First-principles data

| Crystal | Space group | Case | Theory | Remark | Result |
|---|---|---|---|---|---|
| Si2N2O | Cmc21, #36 | H–vacancy defect pair (H_i–V_Si), charge -2, spin 1/2, about C1 symmetry, nucleus: Si with 1 O at 1.63 Å and 3 N at 1.70 to 1.75 Å, 1.7 Å from the atom with the most spin | HSE | the isotropic part lacks core polarization | ²⁹Si A-tensor principal component of least magnitude 18.1 MHz; middle principal silicon-29 HFC value by magnitude 25.6 MHz; ²⁹Si principal hyperfine coupling constant of largest magnitude 25.8 MHz |
| Sn-substituted Pca2₁ ZrO2, 6.25% of cation sites | - | unstressed, one Zr30Sn2O64 special quasi-random structure, single-domain, long axis labelled 1, positive 3 along the polarization relative to the fluorite parent phase | LDA | not checked against measurements | piezoelectric modulus d33 -3.8 pm/V; piezoelectric modulus d31 -2.0 pm/V; piezoelectric modulus d32 -2.6 pm/V; piezoelectric modulus d15 -2.7 pm/V; piezoelectric modulus d24 8.0 pm/V; thin-film piezoelectric coefficient d33,f along c, substrate-clamped -5.35 pm/V |
| Si dangling bond back-bonded to three O atoms near the Si(110)/SiO2 interface, model 2 | - | 3.5 Å into the amorphous SiO2 from interface 1, total charge 0, reaction: Si• + H2 → Si-H + H | LC-ωPBE + transition-state theory with a kT/h prefactor | one path at one site in one model; the same calculation in HSE06 missed its lab check | base-10 logarithm of the zero-point-corrected forward rate in s⁻¹ at 125 °C 5.3; base-10 logarithm of the zero-point-corrected forward rate in s⁻¹ at 400 °C 8.6; common logarithm of the zero-point-corrected back-reaction rate in s⁻¹ at 125 °C 8.8; common logarithm of the zero-point-corrected back-reaction rate in s⁻¹ at 400 °C 10.7 |
| an O vacancy holding one H in amorphous In-Ga-Zn oxide (In:Ga:Zn = 10:1:1) | - | mean over 5 sites with 3 In around the site | HSE | a learned potential made the glass; not checked against measurements; in r2SCAN it would probably ionise first at some sites | lowest single-hop barrier from metal-bound H to hydroxyl, charge state +1 1.04 eV; E_a,min of a single metal-to-metal H hop, q = +1 1.83 eV |
| 2×1 Si(001) surface (clean except at the reaction site) | - | band of the Si-Si stretch of Si bonded to two Si (mixed with the motion of the slab's own bonds; one mode per cell) at the reacting site after the step SiH2* → Si* + H2(g) (bridging the two atoms of one dimer (Si and Si)), 2.4 nm² per periodic cell | GGA-PBEsol | the product may have lower forms | mean bond length ⟨r⟩ of the stretching bonds 2.324 Å |
| Co4 cluster adsorbed on clean ZrN(100) | - | most stable structure located, not reacted with the substrate | RPBE | the same calculation in r2SCAN+rVV10 missed its lab check | energy per atom to break the cluster up completely into isolated adatoms on the surface 0.67 eV; energy to remove one atom from the cluster as an isolated adatom 1.27 eV; energy per atom relative to the bulk metal 1.21 eV; mean adsorption energy per atom relative to free atoms (positive = exothermic) 3.14 eV; reaction energy for dissociation into adsorbed fragments of 2 and 2 atoms 1.03 eV |
| amorphous indium gallium zinc oxide with an atomic ratio of In:Ga:Zn = 3:1:1 | - | O atom (bonded to 3 In and 1 Zn; 3.25 Å from the defect) at an O vacancy holding two H (charge +2; as one H on metal and a hydroxyl; the missing O was bonded to 3 In and 1 Ga; nearest metals Ga at 1.7 Å, In at 2.3 Å, In at 2.6 Å, In at 2.9 Å and In at 3.3 Å) | HSE06 on r2SCAN geometries | such values missed their lab check; a learned potential made the glass | ¹⁷O quadrupolar coupling constant C_Q -3.07 MHz |
| the gas-phase dissociation TiCpCl → TiCp + Cl | - | - | B2GP-PLYP-D3(BJ)//ωB97X-D3(BJ) | not checked against measurements; a ground state's spin is unsure | BDE(0 K) 5.49 eV |
| F* on Ru(0001) | - | - | r2SCAN+rVV10//rev-vdW-DF2 | the same calculation in rev-vdW-DF2 missed its lab check on binding energies | harmonic ΔG_ads at 200 °C, 10 Pa -3.23 eV; harmonic ΔG_ads at 300 °C, 10 Pa -3.03 eV; harmonic ΔG_ads at 400 °C, 10 Pa -2.82 eV |
| aqueous-phase Ge–H bond breaking by F⁻ attack on a GeH2(GeH3)–H cluster representing germanium | - | explicit solvation by 3 extra waters, 1 molar etchant, direct channel, not via an adduct | B3LYP-D4/C-PCM | this method missed its lab check; ωB97M-V's barriers for Ge and SiGe are far above those from measured etch rates | free-energy increase ΔG at 25 °C between the two states identified by ωB97M-V as setting the barrier 173.4 kJ/mol |
| H-transfer step from adsorbed CCH2CH2CH(O)CHC to the W(110) surface, CCH2CH2CH(O)CHC* → CCHCH2CH(O)CHC* + H* | - | - | RPBE//rev-vdW-DF2 | not checked against measurements | surface reaction energy ΔE, each adsorbate in its own cell -0.24 eV |
| Al(N(CH3)2)I bound to the Al termination of Al3Ti(110) | - | - | optB88-vdW//rev-vdW-DF2 | the same calculation in rev-vdW-DF2 missed its lab check | formation energy E_f with respect to solid aluminum and gaseous CH4, NH3, HI and H2 -1.61 eV |
| gaseous AlH2(NEtMe) | - | name: (ethylmethylamido)dihydridoaluminium | ωB97M-V without VV10//ωB97X-D3(BJ) | not checked against measurements | rotationally averaged electronic polarisability in the static limit 11.5 Å^3 |
| 4H-SiC | P63mc, #186 | C-site B, 4H polytype, charge 0, spin 1/2, on the quasi-cubic site of C, about C1 symmetry, nucleus: B with 4 Si at 1.92 to 1.99 Å, part of the defect and with the most spin | HSE | in a test radical the isotropic part was over 25% off the all-electron value | A(¹¹B) principal value (smallest in magnitude) -15.3 MHz; intermediate-magnitude principal value of A(¹¹B) -16.1 MHz; ¹¹B principal hyperfine component A_zz (largest in magnitude) 54.0 MHz; core spin-polarisation contribution to the ¹¹B Fermi contact term -30.2 MHz |
| Cl-covered GaN(0001) (3 Cl per 4 topmost Ga) | - | surface Cl atom (bonded to Ga; 0.2 Å below the surface's top heavy atom; one of 3 alike) | r2SCAN+rVV10 | the slab has an unscreened polarization field | d(Cl–Ga) 2.29 Å |
| polar orthorhombic (Pca21) ZrO2 with Y on 6.25% of the cation sites and Ta on 6.25% of the cation sites | - | ε_xx = ε_yy = -2% referred to the polar phase's (001) plane, this phase's own lowest-energy orientation, one SQS realization, Zr28Y2Ta2O64 | r2SCAN+rVV10 | not checked against measurements | minimum pseudocubic lattice parameter 4.967 Å; middle pseudocubic lattice parameter 5.168 Å; longest pseudocubic lattice constant 5.292 Å |